Computed values

When the recoil ejection of SiH from the surface of hydrogen-terminated silicon (110) surface with one H on each topmost atom (kick 50° from the outward normal at a random open azimuth to the group SiH as a whole, which has 3 Si-Si bonds to the surface and whose Si lies 1.22 Å below the highest atom, 1.25 nm² cell at 0 K, one trajectory after a recoil of 12.64 eV) is calculated with r2SCAN molecular dynamics, the rise of the SiH (at 8.91 fs) is 0.51 Å, the rise of the SiH (at 18.6 fs) is 1.03 Å, the rise of the SiH (at 28.6 fs) is 1.50 Å, the rise of the SiH (at 40.76 fs) is 2.01 Å, the rise of the SiH (at 54.9 fs) is 2.52 Å and the rise of the SiH (at 70.25 fs) is 3.00 Å.